First-principles data

[PBEsol] hydroxylated α-cristobalite SiO2(101) (single silanols, 4.9 OH/nm²), band of the antisymmetric Ti-O stretch of O bonded to C and Ti (mixed with the O-C stretch of CH3 bonded to O; one mode per cell) at the reacting site after the step Hf-O-H* + Ti(OMe)4 → Hf-O-Ti(OMe)3* + MeOH (earlier: HfCl4 binds at O-H and loses Cl as HCl, then H2O replaces the grafted group's Cl with OH, releasing HCl (three times)), 1.6 nm² cell (remark: the product may have lower forms): mean length of the stretching bonds = 1.780 Å